Simulation summary

[r²SCAN+rVV10] Ga₂Ni₂Sr (Cmme), Co incorporated on the Ni sublattice (Co_Ni) (5-fold site), on 1 of 12 sublattice sites: substitution energy = 0.85 eV
[MACE-MPA-0 (machine-learned potential)] SiO₂ (C2/m), C incorporated on the O sublattice (C_O) (site 8 of 8), on 1 of 24 sublattice sites: substitution energy = 7.87 eV
[r²SCAN] PtLi₂H₆ (Fm3̄m), In incorporated on the Pt sublattice (In_Pt), on 1 of 8 sublattice sites: substitution energy = 6.24 eV
[r²SCAN] AlGaPd₂Mg₄ (P6̄m2), Pt incorporated on the Pd sublattice (Pt_Pd) (next to 3 Al and 8 Mg), on 1 of 8 sublattice sites: substitution energy = -0.98 eV
[r²SCAN+rVV10] ordered In₀.₅Al₀.₅N (Cm), Zn incorporated on the Al sublattice (Zn_Al) (site 2 of 3), on 1 of 8 sublattice sites: substitution energy = 4.31 eV
[SOGGA] laurionite-type BaHOI, Ca incorporated on the Ba sublattice (Ca_Ba), on 1 of 8 sublattice sites (remark: doubtful: it includes the strain energy of another functional's geometry): substitution energy = 0.34 eV
[SevenNet-0 (machine-learned potential)] GeSi₁₁ (P31m), Al incorporated on the Si sublattice (Al_Si) (site 5 of 5), on 1 of 66 sublattice sites: substitution energy = 0.15 eV
[r²SCAN] ordered MgSe₀.₅Te₀.₅ (Cm), In incorporated on the Mg sublattice (In_Mg) (site 4 of 4), on 1 of 16 sublattice sites: substitution energy = 2.37 eV